rev-vdW-DF2 run on tetragonal CuSbSe₂ (space group P4mm, No. 99) (remark: doubtful: it includes the strain energy of another functional's geometry) finished: formation energy = -0.04 eV/atom [measured: CuSbSe2 (Pnma): formation enthalpy = -98.5 kJ/mol (298 K, EMF)]